First-principles data

[vdW-DF] Ta3W3Mo2 [Immm], +2.4% strain applied along the [001] axis: density of states within about 0.2 eV of the Fermi level = 0.486 states/eV per atom